When ScLiSeTe (No. 160) is calculated with DFT (r2SCAN), the density is 4.613 g/cm^3, the ⟨d_NN⟩ is 2.795 Å, the a-axis length is 4.003 Å, the lattice parameter c is 20.12 Å and the mean distance between the lithium site and the 6 closest atoms is 2.890 Å. We ran vdW-DF3-opt1 on PbZn₂SrTeSe₃ (No. 6) and found that its electron effective mass is 0.24 m_e. We ran DFT-PBEsol on TaCs₂OBr₅ (No. 107) and found that its ΔE_f is -1.8 eV/atom. We ran PBEsol+U on AgCd2AlO4 (I-42m) and found that its average DOS within approximately ±0.4 eV of the Fermi level is 0.228 states/eV per atom. When Mg2Ag6B (Fm-3m) is calculated with hybrid DFT (HSE06), the average DOS within approximately ±0.2 eV of the Fermi level is 0.220 states/eV per atom. When Be₄CsP₃ (No. 123) (external pressure of 16 GPa) is calculated with PBEsol+SOC, the computed VBM–CBM gap is 0.2 eV. When Pd7In (I4/mmm) (+3% uniaxial strain along [100], other dimensions held) is calculated with DFT (r2SCAN), the wavenumber of the lowest-lying optical phonon at the Brillouin zone centre (negative if imaginary) is 85.20 cm⁻¹. We ran DFT (LDA) on CoIr₃ (No. 221) (remark: doubtful) and found that its mean carrier speed at the Fermi energy is 3.845 10⁵ m/s. We ran r2SCAN+D3(BJ) on N4S5 (P21) and found that its wavenumber of the lowest-lying optical phonon at the Brillouin zone centre (negative if imaginary) is 44.31 cm⁻¹. We ran ωB97X on Bi₃SbS₃Te₃ (No. 6) (-2.4% uniaxial deformation along [010]) and found that its computed minimum direct energy gap is 4.822 eV. We ran DFT (r2SCAN) on CoFeCaP₂ (No. 119) (remark: doubtful: it relaxed to a cell whose proportions differ from the given one's by over 8%) and found that its bulk modulus is 91 GPa. When CuGeF₆ (No. 2) is calculated with hybrid DFT (HSE06), the computed VBM–CBM gap is 4.7 eV. When Zn₃STe₂ (No. 186) is calculated with PET-OMAD-S (machine-learned potential) (remark: without LO-TO splitting), the highest optical phonon frequency at Γ is 314 cm⁻¹. We ran DFT (r2SCAN) on Rh₂Re (No. 63) (external pressure of 2.5 GPa) and found that its wavenumber of the lowest-lying optical phonon at the Brillouin zone centre (negative if imaginary) is 102.6 cm⁻¹. When LaScSe2 (R3m) is calculated with optB86b-vdW, the atomic volume is 24 Å³ per atom. We ran DFT-PBEsol on In₃P₂As (No. 44) and found that its computed VBM–CBM gap is 0.2 eV. We ran mBEEF on PdNiCo₄Y₆ (No. 139) and found that its average DOS within approximately ±0.4 eV of the Fermi level is 0.498 states/eV per atom, its spin polarization ratio near the Fermi energy is 11.45 % and its maximum spin magnetic moment on a single atom is 1.446 μ_B. We ran PBEsol+D3(BJ) on RbIF₂ (No. 194) and found that its ΔE_f is -2.1 eV/atom. When antiperovskite Mg₃NBi is calculated with PET-OMat-S+D3(BJ) (machine-learned potential), the wavenumber of the lowest-lying optical phonon at the Brillouin zone centre (negative if imaginary) is 148.8 cm⁻¹, the lattice thermal conductivity (κ_xx + κ_yy + κ_zz)/3 at 300 K is 6.066 W m⁻¹ K⁻¹ and the average κ_L at 300 K (isotopically pure) is 6.187 W m⁻¹ K⁻¹. When Al₂YSr (No. 38) is calculated with hybrid DFT (HSE06) (remark: doubtful: it relaxed to a cell whose proportions differ from the given one's by over 8%; without LO-TO splitting), the highest optical phonon frequency at Γ is 315 cm⁻¹. When Al₂LiAgSe₄ (No. 82) is calculated with DFT-PBEsol, the static k value is 8. When ScNdSi (No. 139) is calculated with PBEsol+SOC, the computed VBM–CBM gap is 0.0 eV. When TiMgBaSe₄ (No. 125) is calculated with SevenNet-0 (machine-learned potential), the C44 is 6.96 GPa, the ν_VRH is 0.306, the longitudinal acoustic velocity (polycrystalline average) is 2.874 km s⁻¹, the transverse elastic wave velocity in the polycrystal is 1.520 km s⁻¹ and the Debye temperature (elastic) is 159.1 K. We ran DFT-PBEsol on AgLi₃Ba₄P₄ (No. 44) (remark: doubtful) and found that its one-third of the trace of the high-frequency dielectric tensor is 9.776 and its long-wavelength index of refraction (isotropic average) is 3.127. We ran DFT (r2SCAN) on Sr₂BaSiO₅ (No. 69) and found that its computed VBM–CBM gap is 3.9 eV. We ran DFT (r2SCAN) on AlCuMg (No. 63) and found that its average DOS within approximately ±0.2 eV of the Fermi level is 0.264 states/eV per atom, its direction-averaged Drude plasma frequency is 6.389 eV and its orientationally averaged ρλ figure of merit is 12.26 10⁻¹⁶ Ω m². When Sr₂SeH₂ (No. 164) is calculated with DFT (LDA), the atomic volume is 21 Å³ per atom. When AlAuScLi (No. 216) (constrained to the LiScAuGa lattice) is calculated with hybrid DFT (HSE06), the computed minimum direct energy gap is 1.523 eV. We ran DFT-PBEsol on Cd₃Hg₃SeTe₅ (No. 156) (remark: doubtful) and found that its lattice thermal conductivity (κ_xx + κ_yy + κ_zz)/3 at 300 K is 1.310 W m⁻¹ K⁻¹, its lattice thermal conductivity parallel to c (300 K) is 1.170 W m⁻¹ K⁻¹ and its average κ_L at 300 K (isotopically pure) is 1.317 W m⁻¹ K⁻¹. When AgCaP (No. 194) is calculated with DFT (r2SCAN), the arithmetic mean of the Voigt and Reuss shear moduli is 38.04 GPa, the VRH Young's modulus is 96.17 GPa, the ν_VRH is 0.264, the longitudinal acoustic velocity (polycrystalline average) is 5.002 km s⁻¹ and the transverse elastic wave velocity in the polycrystal is 2.832 km s⁻¹. We ran DFT-PBEsol on ZnNiMg (No. 74) and found that its wavenumber of the lowest-lying optical phonon at the Brillouin zone centre (negative if imaginary) is 103.6 cm⁻¹, its electron-phonon coupling constant λ is 0.200 and its average distance an electron travels between collisions at 300 K is 16.01 nm. When AlB2-type Zn₂Sc is calculated with MACE-MPA-0 (machine-learned potential), the wavenumber of the lowest-lying optical phonon at the Brillouin zone centre (negative if imaginary) is 104.5 cm⁻¹.